Calculated properties

Q: What does DFT-r2SCAN give for an O atom (bonded to 2 In and 2 Zn; 3.15 Å from the defect) at an O vacancy holding two H (charge +2; as one H on metal and a hydroxyl; the missing O was bonded to 1 In, 1 Ga and 1 Zn; nearest metals Zn at 1.9 Å, Ga at 2.0 Å, In at 2.5 Å, Ga at 2.7 Å and Ga at 3.1 Å) in amorphous InGaZnO4 (remark: not checked against measurements; a learned potential made the glass; without the cell's charged background, about 0.2 eV higher per unit of positive charge; with the core hole its sign may differ)?
A: The initial-state O 1s binding-energy shift (relative to its element's mean in the defect-free film) is 0.48 eV and the initial-state O 1s binding-energy shift (relative to the same atom without the defect) is -0.02 eV.

Q: What does DFT-r2SCAN give for Ge on the Al site in alpha-aluminium oxide (global-minimum configuration found for each charge state) (remark: not checked against measurements)?
A: The lowest principal value of the elastic dipole (positive if it expands the crystal) (charge -1, Fermi level at the valence band top) is 9.0 eV, the middle principal value of the elastic dipole (positive if it expands the crystal) (charge -1, Fermi level at the valence band top) is 25.7 eV and the highest principal value of the elastic dipole (positive if it expands the crystal) (charge -1, Fermi level at the valence band top) is 25.7 eV.

Task: estimate the rev-vdW-DF2 result for the reaction Hacac* → acac* + H* on Ir(211) (Hacac: acetylacetone (enol), acac: acetylacetonate) (remark: this method missed its lab check).
Answer: activation barrier from the adsorbed reactant 0.70 eV and energy of the transition state relative to the gas-phase reactant -1.59 eV

Q: What does RPBE//rev-vdW-DF2 give for the N-transfer step from adsorbed CH2N to the Co(0001) surface, CH2N* → CH2* + N* (remark: not checked against measurements)?
A: The reaction energy (each species adsorbed separately) is 0.38 eV.

Q: What does rev-vdW-DF2 give for C2H5* + O* → C2H4* + OH* on Ni(111) (remark: this method missed its lab check)?
A: The activation barrier from the separately adsorbed reactants is 0.94 eV.

Task: estimate the r2SCAN+rVV10 result for H2 adsorbed on Si(100)-(2×1), with one H on each dimer atom, carrying the product of Si-H* + MoCl5 → Si-MoCl4* + HCl (1.18 nm² surface unit cell).
Answer: change in the cell's dipole moment on adsorption (positive if its positive end points outward) 0.01 e Å, zero-point correction to the adsorption energy 0.03 eV and harmonic entropy of adsorption (250 °C, 1 bar) -52 J/(mol K)

Task: estimate the ωB97M-V//ωB97X-D3(BJ) result for the gas-phase dissociative electron attachment e⁻ + TeH(OEt) → Te(OEt) + H⁻ (remark: not checked against measurements).
Answer: thermochemical threshold energy at 0 K 1.84 eV

Q: What does ωB97M-V//ωB97X-D3(BJ) give for the reaction GaF2I⁺(g) → GaFI(g) + F⁺(g) (remark: not checked against measurements)?
A: The dissociation energy at 0 K is 12.17 eV.

Q: What does HSE06 on r2SCAN geometries give for an O atom (bonded to 4 In; 2.69 Å from the defect) at an O vacancy (charge 0; the missing O was bonded to 2 In and 1 Zn; nearest metals In at 1.7 Å, Zn at 1.8 Å, In at 1.9 Å, In at 3.3 Å and Zn at 3.3 Å) in amorphous In-Ga-Zn oxide (In:Ga:Zn = 3:1:1) (remark: such values missed their lab check; a learned potential made the glass; it may ionize in a larger cell; includes a lasting rearrangement of the glass)?
A: The quadrupole coupling C_Q of ¹⁷O is 2.44 MHz.

Task: estimate the LC-ωPBE-D3(BJ)/SMD//B3LYP-D4 with no outer waters and a literature proton hydration energy result for the acid dissociation [Bi(H2PO4)(H2O)7]²⁺ ⇌ [Bi(H2PO4)(OH)(H2O)4]⁺ + 2 H2O + H⁺ in water (ligand, in any protonation state: phosphate) (remark: the same calculation in ωB97M-V/SMD missed its lab check; the method's mean absolute error on like measurements is 4.1 log units).
Answer: pKa at 25 °C -2.9

Task: estimate the HSE06 (relaxed in HSE06) result for F_i in a-In-Zn-O (In:Zn = 1:2) (fluoride site in the -1 state, F–cation distances 2.03 Å (Zn), 2.33 Å (In), 2.36 Å (In), E_F at the CB edge, vs. ½F2) (remark: a learned potential made the glass; not checked against measurements; one site in one model).
Answer: formation energy (charge -1) -2.83 eV

Task: estimate the rev-vdW-DF2//r2SCAN+rVV10 result for the etch step *RhCl2 + *Cl → RhCl3(g) (the Rh is an adatom, and takes Cl from the terrace) on Rh(111) with 4.0×10¹⁴ Cl/cm² on its terrace (surface unit cell of 0.99 nm²) (remark: not checked against measurements; its electronic state is in doubt; r2SCAN+rVV10's magnetism here may be an artefact).
Answer: reaction energy (to the adsorbed products, before desorption) 0.20 eV and reaction energy (to the adsorbed product in its lowest form found) -0.04 eV

Task: estimate the optB88-vdW//r2SCAN+rVV10 result for the reaction Hf(NMe2)4 → C8H23HfN4* + H* (by C-H scission; Hf(NMe2)4 = tetrakis(dimethylamido)hafnium) at a full inhibitor layer of trimethoxy(phenyl)silane (bound by SiPh(OMe)3 → SiC9H13O3* + ½ H2; 1.3 per nm²), less one molecule per cell, on bare W(110) (1.48 nm² cell) (remark: not checked against measurements).
Answer: transition-state energy (relative to the separated reactants) -2.04 eV, activation barrier (from the adsorbed state) 0.46 eV, shift of the transition-state energy by the inhibitor (inhibited less uninhibited surface, each at its best site) 0.89 eV and reaction energy (from the separated reactants to the adsorbed products) -3.34 eV

Q: What does HISS give for Zn on the Si site in sinoite (disilicon dinitride oxide) (spin state with total moment 1 μB for defect charge -1 and 0 μB for defect charge -2) (remark: such values missed their lab check)?
A: The vertical emission energy if radiative (electron capture at charge -1) is 3.85 eV, the vertical photoionization energy (electron release from charge -2) is 6.05 eV, the vertical emission energy if radiative (hole capture at charge -2) is 1.38 eV and the vertical photoionization energy (hole release from charge -1) is 3.58 eV.

Task: estimate the CCSD(T)//ωB97X-D3(BJ) result for the gas-phase dissociative electron attachment e⁻ + SbH2(SiMe3) → SbH(SiMe3)⁻ + H (remark: not checked against measurements).
Answer: thermochemical threshold energy at 0 K 1.16 eV

Task: estimate the DFT-HSE06 result for the C–C complex (C_O–C_O) in monoclinic hafnium dioxide in P21/c (charge +1, spin 1/2, on the O site with 3 Hf at a mean 2.08 Å and the O site with 3 Hf at a mean 2.08 Å, about C1 symmetry, nucleus: Hf with 6 O at 2.04 to 2.25 Å and 1 C at 2.33 Å, 3.25 Å from the atom with the most spin) (remark: hardly checked against measurements for such a metal; the orbital term is left out, and may be large; the isotropic part lacks core polarization).
Answer: isotropic ¹⁷⁷Hf hyperfine coupling a 57.2 MHz and axial ¹⁷⁷Hf hyperfine coupling b (A∥ = a + 2b) 4.57 MHz

Q: What does r2SCAN+rVV10 give for a rutile TiO2 supercell (8 formula units) with 1 Ge substituting for Ti (P-1 phase in a (001) film, misfit strain u_m = +2%, referred to ideal rutile axes a ≤ b) (remark: not checked against measurements)?
A: The lattice constant a is 4.655 Å, the lattice constant b is 4.655 Å, the lattice constant c is 2.912 Å, the volume per formula unit is 31.55 Å³ and the largest deviation of a cell angle from 90° is 0.2 degrees.

Q: What does DFT-r2SCAN give for F-43m 3C-SiC with 1.56% In occupancy of the C site (7.6×10²⁰ cm⁻³) (non-SOC calculation, ordered array of neutral impurities, host at its undoped r2SCAN lattice constants) (remark: not checked against measurements)?
A: The band velocity relative to the undoped band's (corrected for the array's band folding, valence band, at the level that one hole per dopant would reach) is 0.87, the spectral weight kept by the unfolded band (valence band, at the level that one hole per dopant would reach) is 81 %, the share of the band on In (valence band, at the level that one hole per dopant would reach) is 0.6 % and the share of the band on the replaced atom before doping (valence band, at the level that one hole per dopant would reach) is 1.1 %.

Q: What does DFT-r2SCAN give for diffusion of the Si self-interstitial along the coincidence interface of tetragonal WSi2(110) with Ta-terminated WC-type TaN(0001) (coincidence-site match of 4:9 surface cells, θ = 0.2°, TaN strain 3.1%, 2.3%) (remark: this method missed its lab check; an idealized interface)?
A: The migration barrier (along [-111]) is 1.15 eV, the migration barrier (in the plane, perpendicular to [-111]) is 1.15 eV, the migration barrier in the easiest direction minus the bulk's is 0.70 eV and the migration barrier in the easiest direction minus the bulk's, plus the segregation energy is -2.71 eV.

Task: estimate the HSE06-D3(BJ)//r2SCAN+rVV10 result for the reaction H* + H* → H2(g) (recombinative desorption) at two top atoms that surface each other across a trough (Ge-H and Ge-H) on H-covered Ge(110) (surface cell area 1.36 nm²) (remark: r2SCAN+rVV10 missed its lab check on barriers).
Answer: activation barrier 1.77 eV and reverse barrier (from the adsorbed products) 0.08 eV

Task: estimate the LAK + Boltzmann transport with a constant mean free path result for PdSe6Ta2 in C2/m (crystal structure from r²SCAN, cell edges b, c, a in order of increasing length) (remark: not checked against measurements; without dispersion, so weakly bound layers or chains may lie too far apart).
Answer: transverse orbital magnetoresistance Δρ/ρ (averaged over three axes, with field times mean free path at 100 T nm) 3.9 %, transverse orbital magnetoresistance Δρ/ρ (averaged over three axes, with field times mean free path at 1000 T nm) 100 %, longitudinal orbital magnetoresistance Δρ/ρ (averaged over three axes, with field times mean free path at 100 T nm) 3.8 % and longitudinal orbital magnetoresistance Δρ/ρ (averaged over three axes, with field times mean free path at 1000 T nm) 51 %

Task: estimate the r2SCAN+rVV10 result for polar orthorhombic (Pca21) HfO2 with Gd on 6.25% of the cation sites and compensating vacancies on 1.56% of the O sites ((001) film at -2% biaxial strain, one quasi-random Hf30Gd2O63 cell).
Answer: effective coordination number of Gd 6.4, mean bond length of Gd 2.275 Å, effective coordination number of Hf 6.7, mean bond length of Hf 2.114 Å, effective coordination number of O 3.4 and mean bond length of O 2.117 Å

Q: What does DFT-HSE06 give for Fe on the Hf site in ordered Hf0.5Zr0.5O2 in Pc (polar orthorhombic phase, Hf and Zr in alternate (001) planes, charge 0, spin 3, about C1 symmetry, nucleus: Fe with 6 O at 2.03 to 2.09 Å, part of the defect and with the most spin) (remark: transition-metal guests' couplings missed their lab check; a lower, rearranged state exists; the orbital term is left out, and may be large)?
A: The isotropic ⁵⁷Fe hyperfine coupling a is -18.2 MHz and the axial ⁵⁷Fe hyperfine coupling b (A∥ = a + 2b) is 0.07 MHz.

Task: estimate the DFT-r2SCAN result for H interstitial in amorphous In-Ga-Zn-O (In:Ga:Zn = 3:1:2) (charge: -1, H–In bond: 1.74 Å, nearest O to H: 2.37 Å) (remark: a learned potential made the glass; this method's wavenumbers just missed their lab check).
Answer: highest harmonic wavenumber of H 1690 cm-1 and Bader charge of H -0.37 e

Q: What does HSE06 on r2SCAN+rVV10 geometries give for wurtzite Ga0.75Sc0.25N doped with 8.33% Y on the cation sites (σ = 0, Ga32Sc12Y4N48 SQS (one configuration), homogeneous P reversal, wurtzite → h-BN-like → inverted wurtzite) (remark: not checked against measurements)?
A: The switching barrier is 226.4 meV per formula unit.

Task: estimate the ωB97M-V/SMD//B3LYP-D4 with no outer waters result for the monocation [MoO(OH)2(H2O)3]⁺ in water solution (spin-1/2, in a distorted octahedral environment).
Answer: intrinsic atomic orbital charge on Mo 1.82 e, mean intrinsic atomic orbital charge per water ligand 0.18 e, mean intrinsic atomic orbital charge per hydroxide ligand -0.41 e, intrinsic atomic orbital charge on the oxo ligand -0.54 e, intrinsic atomic orbital charge on the most positive H 0.450 e and spin population on Mo 0.99

Q: What does PBEsol on r2SCAN+rVV10 geometries give for a t-ZrO2 (112) slab in vacuum (P42/nmc, 8 cation layers) (Miller indices referred to a 3.6 × 3.6 × 5.2 Å cell, under +3% biaxial strain, clean surfaces) (remark: not checked against measurements; it may have no barrier to the lower form; only metastable)?
A: The surface energy (mean of both faces, relative to the equally strained crystal) is 1.47 J/m2, the energy relative to the bulk monoclinic (P21/c) phase without strain is 579.4 meV per cation and the magnitude of the difference between its faces' vacuum levels is 0.01 eV.

Task: estimate the rev-vdW-DF2 result for CH2OH* on Si-terminated NbSi2(10-12).
Answer: net Bader charge on the adsorbate -0.69 e, work function change on adsorption (one adsorbate per 1.53 nm²) -0.28 eV and highest harmonic wavenumber of the adsorbate 3422 cm-1

Q: What does rev-vdW-DF2//r2SCAN+rVV10 give for the reaction O-H* + AlMe2(OiPr) → O-AlMe(OiPr)* + CH4 (AlMe2(OiPr) = isopropoxodimethylaluminium) at a full inhibitor layer of bis(dimethylamino)dimethylsilane (bound by SiMe2(NMe2)2 + H* → SiC4H12N* + C2H7N; 2.1 per nm²) on non-crystalline SiO2 with 4.1 surface OH groups per square nanometer (1.45 nm² surface unit cell) (remark: not checked against measurements; one patch of a glass that a learned potential made; the slab has a lower form)?
A: The transition-state energy (relative to the separated reactants) is 0.09 eV, the activation barrier (from the adsorbed state) is 1.33 eV, the shift of the transition-state energy by the inhibitor (inhibited less uninhibited surface, each at its best site) is 1.11 eV, the reaction energy (from the separated reactants to the adsorbed products) is -1.45 eV and the reaction energy (from the separated reactants to the separated products) is -1.53 eV.

Task: estimate the rev-vdW-DF2 result for Al(CH3)I_ads → Al(CH3)_ads + I_ads on aluminum-terminated Al3Ti(110) (remark: this method puts whole depositions too far uphill).
Answer: reaction energy (each species adsorbed separately) 0.11 eV

Task: estimate the r2SCAN-D4/SMD//B3LYP-D4 with 12 explicit outer waters result for the aqueous equilibrium [Ti(OH)4(H2O)2] + C4H6O6 ⇌ [Ti(C4H4O6)(OH)2(H2O)2] + 2 H2O (ligand, in any protonation state: L-tartrate) (remark: not checked against measurements, and ωB97M-V/SMD's mean absolute error on binding constants is 1.8 log units).
Answer: log10 of the equilibrium constant at 25 °C 10.4

Q: What does PBEsol + harmonic transition-state theory on rescaled r2SCAN geometries and vibrations give for S diffusing interstitially in ruthenium monoaluminide in Pm-3m (at 1 bar S2, assuming a dilute solution and no compound formation) (remark: not checked against measurements)?
A: The log10 of the permeability in atoms/(m s) (100 °C) is -23.6, the log10 of the permeability in atoms/(m s) (400 °C) is -5.1 and the log10 of the permeability in atoms/(m s) (800 °C) is 3.5.